Q: What does HSE06 hybrid DFT give for MgHg4Se3STe (C222_1, No. 20) (remark: doubtful: it includes the strain energy of another functional's geometry)?
A: The energy of mixing from MgHg4S4Te and MgHg4Se4Te in the I-4m2 structure is -8.930 meV/atom.